DFT results

## clean (110) surface of molybdenum, surface Mo atom (bonded to 10 Mo, and to O of the adsorbate; 0.1 Å above the adsorbate-free surface's top heavy atom; one of 4 alike) beside reacted Si(nPr)(OMe)3 (split into C5H13O2Si (on Mo) and CH3O (on Mo)), coverage = 0.65/nm2
RPBE ΔSCF on r²SCAN+rVV10 geometries results
remark: its lab check passed, but had no case like this; other products may be lower
Mo 3d5/2 core-level binding energy relative to E_F (calibrated against one experimental peak): 227.77 eV
Mo 3d5/2 chemical shift referenced to the substrate's own Mo 3d5/2 line: -0.12 eV